the Sr-Rh-Ga compound SrRhGa$_{3}$ [P6$_{3}$/mmc] was studied in r²SCAN, where its elastic constant (C11) equals 114 GPa, its elastic constant (C12) equals 59.6 GPa, its elastic constant (C13) equals 42.5 GPa, its elastic constant (C33) equals 162 GPa and its elastic constant (C44) equals 36.9 GPa. Within r2SCAN+SOC, ordered AlSeI$_{0.5}$Cl$_{0.5}$ [Cm] is found to have a valence spin splitting of 0.00 meV, a valence spin splitting coefficient α of 0.11 eV Å and a conduction spin splitting of 2 meV. Hf2TiO6 [P42/mnm] was studied in r2SCAN shifted to the HSE06 gap, where its onset of direct absorption at 1 per μm equals 4.73 eV, its theoretical onset above band gap equals 0.42 eV, its onset of direct absorption at 10 per μm equals 4.90 eV, its direct absorption at 589 nm equals 0.00 per μm and its efficiency of an ideal solar cell 0.5 μm thick by direct absorption equals 0.0 %. Within r²SCAN, the Y-Hf-Ru compound YHf$_{3}$Ru$_{4}$ [R$\bar{3}$m] is found to have an elastic constant (C11) of 299 GPa, an elastic constant (C12) of 118 GPa, an elastic constant (C13) of 133 GPa, an elastic constant (C33) of 269 GPa, an elastic constant (C44) of 110 GPa and an elastic constant (C14) of 26.0 GPa. Within r2SCAN+U+rVV10, TiGeO3 [R-3] is found to have an elastic constant (C11) of 217 GPa, an elastic constant (C12) of 64.7 GPa, an elastic constant (C13) of 11.6 GPa, an elastic constant (C33) of 29.4 GPa, an elastic constant (C44) of 7.9 GPa and an elastic constant (C14) of 0.6 GPa. Cm3P2S [Immm] was studied in r²SCAN, where its resistivity times mean free path along worst axis equals 51.1 ×10⁻¹⁶ Ω m². Within r2SCAN+rVV10, Tl$_{2}$HgTeSe [P2$_{1}$/m] is found to have a mean Bader basin volume (Tl) of 30.6 Å³, a mean Bader basin volume (Hg) of 25.0 Å³, a mean Bader basin volume (Te) of 37.3 Å³ and a mean Bader basin volume (Se) of 31.7 Å³. the Ti-Nb compound TiNb [P2$_{1}$/m] was studied in r²SCAN, where its states at the Fermi level equals 1.43 per eV per atom. C$_{8}$H$_{9}$N$_{5}$O$_{2}$S [P$\bar{1}$] was studied in r2SCAN+rVV10, where its density equals 1.60 g/cm³. SnW3(PO4)6 [P1] was studied in r2SCAN+U, where its nearest neighbours (P–O) equals 1.50 Å, its nearest neighbours (W–O) equals 1.89 Å and its nearest neighbours (Sn–O) equals 2.02 Å. the Y-Zn-Al compound Y$_{2}$Zn$_{2}$Al [Cmmm] was studied in r²SCAN, where its field gradient Vzz (Y) equals -2.85 ×10²¹ V/m², its field gradient's asymmetry (Y) equals 0.83, its field gradient Vzz (Zn) equals 5.92 ×10²¹ V/m², its field gradient's asymmetry (Zn) equals 0.49, its quadrupole coupling size (Zn) equals 17.5 MHz and its highest NQR line (Zn) equals 5.02 MHz. La3In4 [Cmcm] was studied in r²SCAN, where its mean Bader charge (La) equals 1.31 e and its mean Bader charge (In) equals -0.98 e. the Fe-Zn-Al compound Fe$_{3}$ZnAl$_{4}$ [P4/mmm] was studied in r²SCAN, where its log moment slope with log volume equals 1.08 and its hydrostatic bulk modulus equals 127 GPa. Within r²SCAN, the Sc-Hf-Rh compound ScHf$_{2}$Rh$_{5}$ [Pbam] is found to have an interband ε2 (0.5 eV) of 64, an interband ε2 (0.75 eV) of 38, an interband ε2 (1 eV) of 32, an interband ε2 (1.25 eV) of 31, an interband ε2 (1.5 eV) of 29 and an interband ε2 (2 eV) of 23. Within r²SCAN, GdHTe [P-6m2] is found to have a band centre from the valence band top (filled shells, Te 5s) of -10.57 eV, an electrons per atom (filled shells, Te 5p) of 4.4 and a band centre from the valence band top (filled shells, Te 5p) of -2.05 eV. calcium neptunium oxide (CaNpO$_{4}$) [C2/m] was studied in r2SCAN+U, where its energy above hull equals 23 meV/atom and its density equals 7.40 g/cm³.